Simulation summary

formula  case  functional  remark  result
Si(100)-2×1 with the dangling bond of every dimer atom saturated by one Cl  etch step (*O)(*Si)(*SiCl)SiCl + HCl(g) → (*O)(*SiCl)SiCl2 + *SiH (HCl breaking the Si-Si back bond; O inserted in one of its back bonds), lateral cell size: 1.18 nm²  transition-state theory on rev-vdW-DF2//r2SCAN+rVV10  r2SCAN+rVV10 missed its lab check on barriers; a lower path may exist  log10 of the rate of crossing the barrier in s⁻¹ (from the gas at 1 Torr, per free site, 25 °C) -23.8; log10 of the rate of crossing the barrier in s⁻¹ (from the gas at 1 Torr, per free site, 250 °C) -12.2; log10 of the rate of crossing the barrier in s⁻¹ (from the gas at 1 Torr, per free site, 600 °C) -5.9; log10 of the rate constant of crossing the barrier in s⁻¹ (from the adsorbed state, 25 °C) -17.6
amorphous SiO<sub>2</sub> surface with 4.1 OH nm⁻²  etch step (*O)SiF3 + HCl(g) → *OH + SiClF3(g) (HCl breaking the last Si-O back bond; once the site has reacted with 1 HF), reactant-state bonds at one Si centre: r(Si–F) = 1.56/1.57/1.57 Å, r(Si–O) = 1.59 Å, cell area = 1.45 nm²  transition-state theory on HSE06-D3(BJ)//r2SCAN+rVV10  r2SCAN+rVV10 missed its lab check on barriers; one patch of a glass that a learned potential made; one site of one small amorphous model; the surface is metastable, as it has a lower form  log10 of the rate of crossing the barrier in s⁻¹ (from the gas at 1 Torr, per free site, 25 °C) -15.8; log10 of the rate of crossing the barrier in s⁻¹ (from the gas at 1 Torr, per free site, 250 °C) -8.2; log10 of the rate of crossing the barrier in s⁻¹ (from the gas at 1 Torr, per free site, 600 °C) -4.0; log10 of the rate constant of crossing the barrier in s⁻¹ (from the adsorbed state, 25 °C) -10.9; log10 of the rate constant of crossing the barrier in s⁻¹ (from the adsorbed state, 250 °C) -1.1; log10 of the rate constant of crossing the barrier in s⁻¹ (from the adsorbed state, 600 °C) 4.0